Simulation summary

monoclinic HfO2, interstitial Li adjacent to Sc incorporated on the Hf sublattice / HSE06 (remark: the host may rearrange around Sc_Hf(+1)) / complex binding energy (positive means attraction) for Fermi level at the host's own trapped hole's level 0.14 eV